First-principles data

binary-encounter-Bethe (BEB) theory on Hartree-Fock orbitals with an ωB97M-V threshold run on gaseous AlMe2(hmds), name: (bis(trimethylsilyl)amido)dimethylaluminium (remark: not checked against measurements) finished: electron-impact TICS at 70 eV = 33.8 Å², electron-impact TICS at 100 eV = 32.6 Å², electron-impact TICS at 200 eV = 25.4 Å², electron-impact TICS at 500 eV = 14.6 Å², electron-impact TICS at 1000 eV = 8.81 Å²
r2SCAN on HSE06 geometries run on aluminum nitride, Ti–Hf defect pair (TiAl–HfAl), charge -1, spin 3/2, about C1 symmetry, nucleus: Al with 4 N at 1.85 to 1.92 Å, 2.93 Å from the atom with the most spin (remark: the ground state is unsure; the isotropic part lacks core polarization) finished: ²⁷Al isotropic hyperfine coupling constant = 1.15 MHz, axial part b of the aluminum-27 hyperfine interaction (A∥ = A_iso + 2b) = 2.34 MHz
r2SCAN run on lattice diffusion of W in fcc Ir (remark: this method missed its lab check) finished: W–V pair migration energy (Ir sites) = 3.29 eV
r2SCAN molecular dynamics run on amorphous SiO2 with 4.1 Si-CH3 per nm², one impact of a neutral 25 eV Ar atom, incident along the normal, on a line that passes 1.54 Å from O 3.2 Å below the top and 1.40 Å from O 5.8 Å below the top, slab at 0 K (remark: the total energy wasn't well conserved; one trajectory, not a mean; a learned potential made the glass) finished: final Ek(remaining atoms) at t = 525 fs = 3.25 eV, final potential energy gain after 525 fs = 3.37 eV, energy extracted by the damping forces emulating the rest of the solid over the whole 525 fs run = 17.34 eV
DD-RSH-CAM run on zinc-blende boron phosphide, Br replacing P (BrP) finished: (2+/+) charge transition level above the VBM = 0.92 eV, (2+/+) charge transition level below the CBM = 1.03 eV, (+/0) charge transition level above the VBM = 1.42 eV, donor ionization energy (+/0) = 0.53 eV
HSE06-D3(BJ) on r2SCAN+rVV10 geometries run on α-In2Se3-like In2S3 homobilayer in AcBbA BcCaB registry (bottom layer tetrahedral side up, top layer tetrahedral side down), under a vertical pressure of 1 GPa, sites lettered from the bottom, anions in capitals (remark: not checked against measurements; a layer's own planes slip at some shifts, so it may keep its form only by symmetry) finished: Δφ (electrostatic potential in vacuum, above minus below) = 27.8 mV
HSE06 run on ferroelectric LiTaO3 [R3c], Rh on Li's site (remark: less sure for a partly filled d or f shell; an unsure finite-size correction; the carriers may be the host's own; a charge may not be stable; the host's gap is unsure) finished: (5+/4+) charge transition level above the VBM = 0.61 eV, (5+/4+) charge transition level below the CBM = 4.82 eV
CCSD(T)//ωB97X-D3(BJ) run on gas-phase oxidative addition Rh(MeCp) + Cl2 → Rh(MeCp)Cl2 (remark: the same calculation in ωB97M-V missed its lab check on transition metals' reaction enthalpies) finished: enthalpy of reaction at 298 K = -478.7 kJ mol⁻¹
optB88-vdW//rev-vdW-DF2 run on Co(iPr-dad)2 adsorbed on Co/Si-terminated CoSi2(110), iPr-dad: 1,4-diisopropyl-1,4-diazabutadiene (remark: the same calculation in rev-vdW-DF2 missed its lab check on binding energies) finished: G_ads (harmonic), 10 Pa, 200 °C = -0.20 eV, G_ads (harmonic), 10 Pa, 300 °C = 0.14 eV, G_ads (harmonic), 10 Pa, 400 °C = 0.48 eV
r2SCAN run on In diffusion along the (11-21)[1-100] symmetric tilt grain boundary in hcp Ru (remark: this method missed its lab check) finished: energy of substitutional In above the most favourable In configuration there = 0.00 eV, substitutional indium–ruthenium vacancy pair energy relative to the most stable indium state there = 1.30 eV
HSE06-D3(BJ)//r2SCAN+rVV10 run on H-Si(110) surface with each top Si atom singly terminated, etch step (*Si)(*SiH)SiI2 + HI(g) → (*Si)SiI3 + *SiH2 (HI breaking the Si-Si chain bond; once the site has reacted with 1 HI), 1.25 nm² cell (remark: not checked against measurements) finished: reactant adsorption energy (negative if bound) = -0.35 eV
r2SCAN+rVV10 run on shorted Mo(110)/w-Al0.67Sc0.33N(0001)/Al(111) stack, listed bottom/film/top, 8 cation planes thick, ordered alloy with zigzag chains of the rarer cation, bcc Mo and fcc Al strained to fit the film, abrupt single-domain model, polarized toward the top interface (remark: the same calculation in HSE06 missed its lab check) finished: φBn at the interface where P points from the electrode into the film = 1.02 eV, n-type SBH (polarization into the interface) = 1.10 eV, hole barrier height for polarization directed away from the interface = 2.28 eV, depth of the valence-band maximum below the electrode Fermi level (P toward the interface) = 2.20 eV